DFT results

r2SCAN+U gives Fe3Ge2O8 [P2_1/c] a vibrational free energy (50 K) of 71 meV/atom, a vibrational free energy (100 K) of 70 meV/atom, a vibrational free energy (200 K) of 63 meV/atom, a vibrational free energy (298 K) of 48 meV/atom, a vibrational free energy (600 K) of -32 meV/atom and a vibrational free energy (1000 K) of -192 meV/atom.

r2SCAN+rVV10 predicts that K2Se2 [P-62m] has a vibrational free energy (50 K) of 19 meV/atom, a vibrational free energy (100 K) of 12 meV/atom, a vibrational free energy (200 K) of -16 meV/atom, a vibrational free energy (298 K) of -56 meV/atom, a vibrational free energy (600 K) of -223 meV/atom and a vibrational free energy (1000 K) of -505 meV/atom.